Task: estimate the DFT-r2SCAN result for the calcium gallium antimonide CaGaSb2 (space group R-3m).
Answer: calculated density 5.34 g/cm³, decomposition energy (negative if stable) 327 meV atom⁻¹, cohesive energy (E_coh) 2.85 eV atom⁻¹ and electronic density of states at the Fermi level N(EF) 0.52 per eV per atom

Task: estimate the DFT-r2SCAN result for ScTi2C2N (space group I4/mmm).
Answer: calculated density 4.68 g/cm³, decomposition energy (negative if stable) 71 meV atom⁻¹, cohesive energy (E_coh) 6.88 eV atom⁻¹ and electronic density of states at the Fermi level N(EF) 0.10 per eV per atom

Q: What does DFT-r2SCAN give for Be2InSi2N5 (space group P21)?
A: The calculated density is 4.52 g/cm³, the decomposition energy (negative if stable) is 80 meV atom⁻¹ and the cohesive energy (E_coh) is 5.39 eV atom⁻¹.

Q: What does r²SCAN+rVV10 give for the potassium chromium selenide KCrSe2 (space group Fd-3m)?
A: The calculated density is 4.53 g/cm³, the decomposition energy (negative if stable) is 82 meV atom⁻¹ and the cohesive energy (E_coh) is 3.57 eV atom⁻¹.

Q: What does r²SCAN+U give for the cobalt niobium fluoride CoNbF6 (space group I4/mmm)?
A: The calculated density is 4.09 g/cm³ and the decomposition energy (negative if stable) is 114 meV atom⁻¹.

Task: estimate the DFT-r2SCAN result for B6 Fe6 Os3 Sc1 Y2 (space group C222).
Answer: calculated density 9.28 g/cm³, decomposition energy (negative if stable) 84 meV atom⁻¹, cohesive energy (E_coh) 6.01 eV atom⁻¹ and electronic density of states at the Fermi level N(EF) 0.42 per eV per atom

Q: What does r²SCAN+rVV10 give for ScBi (space group P63/mmc)?
A: The calculated density is 7.73 g/cm³, the cohesive energy (E_coh) is 4.24 eV atom⁻¹ and the electronic density of states at the Fermi level N(EF) is 0.20 per eV per atom.

Q: What does r²SCAN+rVV10 give for the yttrium aluminum selenide YAl3Se6 (space group R-3m)?
A: The calculated density is 4.50 g/cm³, the decomposition energy (negative if stable) is 202 meV atom⁻¹, the cohesive energy (E_coh) is 4.27 eV atom⁻¹ and the electronic density of states at the Fermi level N(EF) is 0.33 per eV per atom.

Task: estimate the r²SCAN+U+rVV10 result for the manganese fluoride MnF2 (space group Pa-3).
Answer: calculated density 4.33 g/cm³ and decomposition energy (negative if stable) -211 meV atom⁻¹
As measured, MnF2 (P42/mnm) has a density of 3.98 g/cm³ (given as specific gravity).

Task: estimate the DFT-PBEsol result for the titanium cobalt nickel carbide Ti5Co2NiC5 (space group Pmma).
Answer: calculated density 5.95 g/cm³, decomposition energy (negative if stable) 72 meV atom⁻¹ and electronic density of states at the Fermi level N(EF) 0.55 per eV per atom

Q: What does DFT-r2SCAN give for the tantalum molybdenum carbide Ta2MoC2 (space group P4/nmm)?
A: The calculated density is 13.19 g/cm³, the decomposition energy (negative if stable) is -33 meV atom⁻¹, the cohesive energy (E_coh) is 7.95 eV atom⁻¹ and the electronic density of states at the Fermi level N(EF) is 0.23 per eV per atom.

Task: estimate the r²SCAN+rVV10 result for B4 C2 O12 Sb2 (space group P21/c).
Answer: calculated density 3.14 g/cm³, decomposition energy (negative if stable) 84 meV atom⁻¹ and cohesive energy (E_coh) 5.92 eV atom⁻¹

Task: estimate the r²SCAN+U result for Cr1 Li1 Mg1 O4 V1 (space group P2/m).
Answer: calculated density 4.45 g/cm³

Task: estimate the DFT-r2SCAN result for the strontium lanthanum gallium sulfide Sr2LaGaS5 (space group I4/mcm).
Answer: calculated density 4.31 g/cm³, decomposition energy (negative if stable) 107 meV atom⁻¹ and cohesive energy (E_coh) 4.75 eV atom⁻¹

Task: estimate the r²SCAN+rVV10 result for CuGaP (space group P3m1).
Answer: calculated density 5.26 g/cm³, decomposition energy (negative if stable) 57 meV atom⁻¹, cohesive energy (E_coh) 3.86 eV atom⁻¹ and electronic density of states at the Fermi level N(EF) 0.11 per eV per atom

Q: What does r²SCAN+rVV10 give for Bi (space group I41/amd)?
A: The calculated density is 10.53 g/cm³, the decomposition energy (negative if stable) is 68 meV atom⁻¹, the cohesive energy (E_coh) is 2.46 eV atom⁻¹ and the electronic density of states at the Fermi level N(EF) is 0.52 per eV per atom.
In the lab, Bi (R-3m) shows a density of 9.7 g/cm³ and a cohesive energy of 49.7 kcal/mol (heat of atomization).